Formula; Symmetry; Method; ΔEf [eV atom⁻¹]
Ag3RhCu6; Pm, no. 6; PBEsol; 0.1